| Crystal | Symmetry | Case | Functional | Remark | Result |
|---|---|---|---|---|---|
| α-Al2O3 | R-3c | Mo on Al's site, in its lowest form at each charge | HSE06 | the supercell may bias an open shell's anisotropy; not checked against measurements | strain derivative of the formation energy in charge state 0 under tensile biaxial strain in the (001) plane -241 meV/%; slope of defect formation energy vs. axial tensile strain, uniaxial stress in the [100] direction, q = 0 -85 meV/% |
| Al0.67Sc0.33N (wurtzite, anion-site occupancy: C 4.17%, O 4.17%) | - | cell and ions relaxed to zero stress, one Al32Sc16C2N44O2 SQS cell, single ferroelectric domain | PBEsol | not checked against measurements | elastic stiffness coefficient c11 (Voigt notation) 293 GPa; elastic stiffness coefficient c12 (Voigt notation) 153 GPa; elastic stiffness coefficient c13 (Voigt notation) 129 GPa; elastic stiffness coefficient c33 (Voigt notation) 186 GPa; elastic stiffness coefficient c44 (Voigt notation) 99 GPa |
| bare NiSi(010), in the setting Pnma, whose b is the shortest axis | - | Cl atom (in Cl3Ta; bonded to Ta, and to Ni of the surface; one of 2 alike) of reacted TaCl5 (split into Cl3Ta (on Ni and Si) and 2 × Cl (on Si)), coverage 0.89 per nm² | RPBE ΔSCF on r²SCAN+rVV10 geometries | not checked against measurements; the thin slab distorts; the surface is metastable, as it has a lower form; other products may be lower | ΔEB(Cl 2p3/2) vs. the mean for inequivalent Ta-bound Cl in TaCl5(g) after adding the work function Φ of the adsorbate-free surface -2.06 eV |
| AlN | P63mc | ordered alloy with Ga on 1 of 4 Al sites, wurtzite structure, neutral Al3GaN4 cell of symmetry P3m1, Ga fills whole (0001) planes, in tension along [0001], other stresses relaxed | r2SCAN | - | energy relative to the unstrained structure at 1% tensile strain 1.2 meV per atom; energy relative to the unstrained structure at 2.5% tensile strain 7.4 meV per atom; energy relative to the unstrained structure at 5% tensile strain 29.8 meV per atom; energy relative to the unstrained structure at 7.5% tensile strain 66.4 meV per atom; energy relative to the unstrained structure at 10% tensile strain 115.4 meV per atom; energy relative to the unstrained structure at 12.5% tensile strain 174.0 meV per atom |
| methylated amorphous SiO2 (a model of SiOCH), with 2.8 Si-CH3 and 1.4 OH per nm² | - | reaction O-H* + HfCpCl3 → O-Hf(C5H5)Cl2* + HCl (HfCpCl3 = trichloro(cyclopentadienyl)hafnium), 1.45 nm² cell, gas at 10 Pa | transition-state theory on r²SCAN+rVV10 | this method missed its lab check on sticking probabilities; one patch of a glass that a learned potential made; the slab may have a lower form | Arrhenius activation energy at 250 °C, relative to the adsorbed state 0.36 eV; log10 of the frequency factor for reaction of the adsorbed molecule in s⁻¹ at 250 °C 12.8; common logarithm of the forward reaction rate coefficient (per second, from the adsorbed state) at 250 °C 9.4; base-10 logarithm of the reverse rate coefficient in s⁻¹ at 250 °C 9.3; log10 of the probability of reaction per gas-surface collision at 250 °C -2.7 |
| reaction Al(Me-amd)(CH3)* → Al(Me-amd)* + CH3* on Ru(10-11) | - | Me-amd: N,N'-dimethylacetamidinate | r²SCAN+rVV10//rev-vdW-DF2 | this method puts whole depositions too far uphill | ΔrE for separately adsorbed species -0.45 eV |
| amorphous In-Zn mixed oxide with a molar In-to-Zn ratio of 5:1 | - | In atom (bonded to 6 O; 3.71 Å from the defect) at an O vacancy (charge 0; the missing O was bonded to 1 In and 2 Zn; nearest metals In at 1.7 Å, Zn at 1.7 Å, Zn at 2.6 Å, In at 3.5 Å and In at 3.6 Å) | r2SCAN | such values missed their lab check, which had only other elements; a learned potential made the glass; the sign means little, as η is near 1 | ¹¹⁵In quadrupolar coupling constant C_Q -260 MHz; electric-field-gradient (EFG) asymmetry η 0.99 |
| a-InGaZnO (In:Ga:Zn = 3:1:2) | - | In atom (bonded to 5 O; 3.59 Å from the defect) at interstitial H (charge -1; as a hydroxyl; nearest metals Ga at 2.4 Å, In at 2.6 Å, In at 2.7 Å, Zn at 3.3 Å and In at 3.6 Å) | r2SCAN | such values missed their lab check, which had only other elements; a learned potential made the glass; it may ionize in a larger cell; metals trap two of the electrons, and in HSE06 such forms are almost never as stable as charge +1 | ¹¹⁵In quadrupolar coupling constant C_Q -209 MHz; electric-field-gradient (EFG) asymmetry η 0.38 |
| aqueous Si–N hydrolysis of the Si(NHSiH3)2F-NHSiH3 cluster model of SiN_x with water as the attacking species | - | microsolvated by 3 additional waters, in pure water, associative channel, not the lowest located | ωB97M-V/C-PCM//B3LYP-D4 | this method missed its lab check; ωB97M-V's Si-N barriers are far below those from measured etch rates | free energy of activation ΔG_act (25 °C, max. rise from reactants or any prior minimum) 83.6 kJ/mol |
| CoSi | P2_13 | platinum on the cobalt site (Pt(Co)) | r²SCAN + defect scattering theory | not checked against measurements; only the initial slope, as a whole at.% may add far less; may not be converged with the cell's size | specific residual resistivity (dilute limit) 47.5 μΩ cm per at.% |
| rutile GeO2 | P4_2/mnm | silicon hopping between interstitial positions, path: the lowest for long-range travel along one line, charge +4 | r2SCAN | not checked against measurements | diffusion barrier at -1.5% volume change under isotropic (hydrostatic) strain 0.802 eV; diffusion barrier at +1.5% volume change under isotropic (hydrostatic) strain 0.829 eV; migration barrier Em (ε_biaxial = -2%, (001) plane) 0.717 eV; migration barrier Em (ε_biaxial = +2%, (001) plane) 0.835 eV; Em under [100] uniaxial stress at -1% strain (most favourable orientation) 0.921 eV; Em under [100] uniaxial stress at +1% strain (most favourable orientation) 0.934 eV |
| B2H6 adsorbed on bare monoclinic ZrO2(-111) | - | coverage 0.75 per nm², reacted: 1 of its B on 1 O, 3 of its H on 1 Zr, 1 of its B on 1 Zr, rearranged, and in the adsorbate 1 B-H bond opened | RPBE-D3//r²SCAN+rVV10 | not checked against measurements; other products may be lower | reactive adsorption energy from the gas (negative if exothermic) -1.38 eV |
| the midpoint of the slip by 1/6[11-2] on (111) in a random fcc Au0.917Ni0.083 alloy | - | without segregation | r2SCAN | not checked against measurements; a lower, probably false magnetic state was set aside | generalized stacking fault energy (GSFE) 87.2 mJ/m² |
| amorphous In-Zn oxide (In:Zn = 1:5) | - | Zn atom (neighbours O at 1.97, 1.98 and 1.98 Å; nearest metal Zn at 2.79 Å; 1.88 Å from the defect) at an O vacancy (charge +1; the missing O was bonded to 4 Zn; nearest metals Zn at 1.9 Å, Zn at 1.9 Å, Zn at 2.0 Å, Zn at 2.1 Å and Zn at 3.5 Å) | r2SCAN | not checked against measurements; a learned potential made the glass; it may ionize in a larger cell; the isotropic part lacks core polarization; this form is never the stable one in HSE06 | isotropic HFCC of ⁶⁷Zn 172 MHz; smallest-magnitude ⁶⁷Zn A-tensor principal component 165 MHz; intermediate-magnitude principal component of the zinc-67 hyperfine interaction 166 MHz; ⁶⁷Zn HFC tensor principal value of greatest magnitude 185 MHz |
| Si dangling bond (backed by two Si and one O) with P in place of the Si near the interface of La-doped HfO2/SiO2 on Si(001) | - | 0.4 Å deep in Si, interface 4, bottom Si(001)/SiO2 interface | HSE06 | one site in one model; not checked against measurements | passivation reaction energy (negative if exothermic) exchanging atoms with black P and Si (Fermi level at mid-gap of Si) -0.29 eV |
| Ti2N | P4_2/mnm | ruthenium diffusing by the vacancy mechanism, substituting for Ti, as a complex with a vacant Ti site | r2SCAN | - | m_Ru, lowest-energy state 0.0 Bohr magnetons; relaxation volume in the lowest-energy state -5.2 Å³; shortest Ru-N distance in the lowest-energy state 2.04 Å |